{"compound": "AgNbO3/SrTiO3, strained to SrTiO3 (001)", "method": "a dielectric-dependent hybrid with spin–orbit coupling", "VBM of the first layer relative to the second layer [eV]": 0.602, "theoretical energy gap of the first layer [eV]": 2.18, "theoretical energy gap of the second layer [eV]": 3.45}
{"compound": "Ca0.5Pb0.5TiO3/NaTa0.25Sb0.75O3 on LaAlO3(001)", "method": "a dielectric-dependent hybrid with spin–orbit coupling", "VBM of the first layer relative to the second layer [eV]": 2.55, "theoretical energy gap of the first layer [eV]": 2.05, "theoretical energy gap of the second layer [eV]": 4.98}
{"compound": "KTaO3/LaScO3, strained to LaScO3 (001)", "method": "a dielectric-dependent hybrid with spin–orbit coupling", "VBM of the first layer relative to the second layer [eV]": 0.0623, "theoretical energy gap of the first layer [eV]": 3.65, "theoretical energy gap of the second layer [eV]": 6.17}
{"compound": "GaAs0.8125Sb0.1875/MgS on GaAs(110)", "method": "HSE06 with spin–orbit coupling", "VBM of the first layer relative to the second layer [eV]": 3.00, "theoretical energy gap of the first layer [eV]": 1.04, "theoretical energy gap of the second layer [eV]": 4.53}
{"compound": "β-(AlxGa1−x)2O3 (x = 0.25)/β-(AlxGa1−x)2O3 (x = 0.75), strained to β-Al0.5Ga1.5O3 (−201)", "method": "a dielectric-dependent hybrid with spin–orbit coupling", "remark": "this method failed a lab check: barrier for holes", "VBM of the first layer relative to the second layer [eV]": 0.351}
{"compound": "La0.5Bi0.5Al0.25Sc0.75O3/NaNbO3, strained to NaNbO3 (001)", "method": "a dielectric-dependent hybrid with spin–orbit coupling", "VBM of the first layer relative to the second layer [eV]": 0.912, "theoretical energy gap of the first layer [eV]": 3.59, "theoretical energy gap of the second layer [eV]": 3.53}
{"compound": "NaTaO3/AgTaO3 on LaGaO3(001)", "method": "a dielectric-dependent hybrid with spin–orbit coupling", "VBM of the first layer relative to the second layer [eV]": -0.931, "theoretical energy gap of the first layer [eV]": 4.48, "theoretical energy gap of the second layer [eV]": 3.27}
{"compound": "β-Al0.5In0.25Ga1.25O3/β-(AlxGa1−x)2O3 (x = 0.25), strained to β-Ga2O3 (−201)", "method": "a dielectric-dependent hybrid with spin–orbit coupling", "remark": "this method failed a lab check: barrier for holes", "VBM of the first layer relative to the second layer [eV]": 0.164}
{"compound": "In0.125Ga0.875N/GaN on Al0.375Ga0.625N(10−10)", "method": "HSE06 with spin–orbit coupling", "remark": "this method failed a lab check: barrier for holes", "VBM of the first layer relative to the second layer [eV]": 0.136}
{"compound": "InxGa1−xN (x = 0.125)/AlxGa1−xN (x = 0.5), strained to GaN (0001)", "method": "HSE06 with spin–orbit coupling", "remark": "this method failed a lab check: barrier for holes", "VBM of the first layer relative to the second layer [eV]": 0.468}
{"compound": "CaxPb1−xHfO3 (x = 0.5)/NaSbO3, strained to TbScO3 (001)", "method": "a dielectric-dependent hybrid with spin–orbit coupling", "VBM of the first layer relative to the second layer [eV]": 1.74, "theoretical energy gap of the first layer [eV]": 4.26, "theoretical energy gap of the second layer [eV]": 2.97}
{"compound": "InxGa1−xN (x = 0.3125)/In0.375Al0.1875Ga0.4375N, strained to In0.0625Ga0.9375N (10−10)", "method": "HSE06 with spin–orbit coupling", "remark": "this method failed a lab check: barrier for holes", "VBM of the first layer relative to the second layer [eV]": 0.201}
{"compound": "AlxGa1−xN (x = 0.1875)/AlxGa1−xN (x = 0.75), strained to Al0.75Ga0.25N (10−10)", "method": "HSE06 with spin–orbit coupling", "remark": "this method failed a lab check: barrier for holes", "VBM of the first layer relative to the second layer [eV]": 0.508}
{"compound": "ZnS1−xTex (x = 0.5)/AlxGa1−xP (x = 0.75), strained to GaAs0.71P0.29 (110)", "method": "HSE06 with spin–orbit coupling", "VBM of the first layer relative to the second layer [eV]": 0.316, "theoretical energy gap of the first layer [eV]": 2.21, "theoretical energy gap of the second layer [eV]": 2.11}
{"compound": "AlxGa1−xN (x = 0.625)/AlxGa1−xN (x = 0.75), strained to GaN (0001)", "method": "HSE06 with spin–orbit coupling", "remark": "this method failed a lab check: barrier for holes", "VBM of the first layer relative to the second layer [eV]": 0.0613}
{"compound": "InxGa1−xN (x = 0.25)/AlxGa1−xN (x = 0.375), strained to GaN (0001)", "method": "HSE06 with spin–orbit coupling", "remark": "this method failed a lab check: barrier for holes", "VBM of the first layer relative to the second layer [eV]": 0.499}
{"compound": "InxGa1−xAs (x = 0.125)/In0.5625Al0.3125Ga0.125P, strained to In0.125Ga0.875As (001)", "method": "HSE06 with spin–orbit coupling", "VBM of the first layer relative to the second layer [eV]": 0.635, "theoretical energy gap of the first layer [eV]": 1.05}
{"compound": "AlAs1−xPx (x = 0.375)/ZnSe1−xTex (x = 0.0625), strained to Ge (110)", "method": "HSE06 with spin–orbit coupling", "VBM of the first layer relative to the second layer [eV]": 0.240, "theoretical energy gap of the first layer [eV]": 1.99, "theoretical energy gap of the second layer [eV]": 2.19}
{"compound": "GaN/AlN, strained to Al0.1875Ga0.8125N (0001)", "measured": "the interface of GaN with AlN: valence band offset 0.8 eV (GaN's edge is the higher, ECR MBE film, in situ XPS)", "method": "HSE06 with spin–orbit coupling", "remark": "this method failed a lab check: barrier for holes", "VBM of the first layer relative to the second layer [eV]": 0.567}
{"compound": "PbTiO3/NaTaxSb1−xO3 (x = 0.5), strained to Ba0.5Pb0.5TiO3 (001)", "method": "a dielectric-dependent hybrid with spin–orbit coupling", "VBM of the first layer relative to the second layer [eV]": 1.59, "theoretical energy gap of the first layer [eV]": 2.42, "theoretical energy gap of the second layer [eV]": 4.85}
{"compound": "In0.9375Al0.0625As0.3125P0.6875/CdS1−xSex (x = 0.0625), strained to InP (110)", "method": "HSE06 with spin–orbit coupling", "VBM of the first layer relative to the second layer [eV]": 1.03, "theoretical energy gap of the first layer [eV]": 1.17, "theoretical energy gap of the second layer [eV]": 2.03}
{"compound": "ZnS0.5Te0.5/In0.25Al0.75P on GaAs0.71P0.29(110)", "method": "HSE06 with spin–orbit coupling", "VBM of the first layer relative to the second layer [eV]": 0.388, "theoretical energy gap of the first layer [eV]": 2.21, "theoretical energy gap of the second layer [eV]": 2.20}
{"compound": "InxGa1−xAs (x = 0.75)/In0.25Al0.6875Ga0.0625As, strained to In0.25Al0.75As (001)", "method": "HSE06 with spin–orbit coupling", "VBM of the first layer relative to the second layer [eV]": 0.514, "theoretical energy gap of the first layer [eV]": 0.468}
{"compound": "In0.375Al0.1875Ga0.4375N/AlxGa1−xN (x = 0.875), strained to In0.0625Ga0.9375N (0001)", "method": "HSE06 with spin–orbit coupling", "remark": "this method failed a lab check: barrier for holes", "VBM of the first layer relative to the second layer [eV]": 0.587}